crystal & case & method & remark & O–W bond length [Å] & d(O–Co_surf) [Å] & height h above the top non-H atom of the adsorbate-free slab [Å] \\
\hline
bare Co(0001) & O atom (in Cl3OW; bonded to W, and to Co of the surface) of reacted WOCl4 (split into Cl3OW (on Co) and Cl (on Co)), coverage 1.19 per nm² & r²SCAN+rVV10 & other products may be lower & 1.75 & 2.05 & 2.1 \\